DFT results

crystal & symmetry & functional & magnetic moment [μB per atom] \\
\hline
CoHfMoTi & P4mm & DFT-r2SCAN & 0.00 \\
BrOPa & R-3m & r2SCAN+rVV10 & 0.00 \\
La3AgIn2 & P4/mmm & DFT-r2SCAN & 0.07 \\
Ba2CrO6Zr & I4/mmm & r2SCAN+U & 0.00 \\